DFT results

tetragonal Ba3Br2O4Pd2 in No. 139 by rev-vdW-DF2 → density 6.50 g cm⁻³, electronic density of states at the Fermi level N(EF) 0.22 per eV per atom
triclinic Cr2Li3O5 in No. 2 by r2SCAN+U → density 4.03 g cm⁻³, energy relative to the most stable decomposition products 26 meV/atom
monoclinic Ge2I6Ru in No. 10 by r2SCAN+rVV10 → density 5.36 g cm⁻³, energy relative to the most stable decomposition products 49 meV/atom, cohesive energy 2.85 eV per atom
tetragonal As2Ir2Sr in No. 139 by r2SCAN → density 10.23 g cm⁻³, energy relative to the most stable decomposition products 29 meV/atom, cohesive energy 5.05 eV per atom, electronic density of states at the Fermi level N(EF) 0.41 per eV per atom
AgCoF5 in C2/c by PBE+U → density 4.18 g cm⁻³
monoclinic CaCl2O8 in No. 12 by r2SCAN → density 2.33 g cm⁻³, energy relative to the most stable decomposition products 137 meV/atom, cohesive energy 3.12 eV per atom; vs measured: CaCl2O8 (Pbca): density = 2.651 g/cm³ (298 K)
LaNbO4 in I41/a by PBE → density 5.67 g cm⁻³, energy relative to the most stable decomposition products -89 meV/atom, cohesive energy 7.11 eV per atom; vs measured: LaNbO4 (monoclinic, C2/c): density = 5.906 g/cm³ (powder, X-ray density, XRD unit cell)
cubic O3RuSr by r2SCAN → density 6.43 g cm⁻³, energy relative to the most stable decomposition products 26 meV/atom, cohesive energy 5.35 eV per atom, electronic density of states at the Fermi level N(EF) 0.24 per eV per atom; vs measured: O3RuSr (orthorhombic perovskite, Pnma): density = 6518 kg/m³
hexagonal GeIrU in No. 189 by r2SCAN → density 14.93 g cm⁻³, cohesive energy 6.12 eV per atom, electronic density of states at the Fermi level N(EF) 0.716 per eV per atom
hexagonal BiPb3 in No. 187 by r2SCAN → density 11.09 g cm⁻³, energy relative to the most stable decomposition products 55 meV/atom, cohesive energy 2.63 eV per atom, electronic density of states at the Fermi level N(EF) 0.52 per eV per atom
hexagonal F6ScTm in No. 174 by r2SCAN → density 5.81 g cm⁻³, energy relative to the most stable decomposition products 52 meV/atom
triclinic Ca2LuO6Ru in No. 1 by r2SCAN → density 6.05 g cm⁻³, cohesive energy 5.90 eV per atom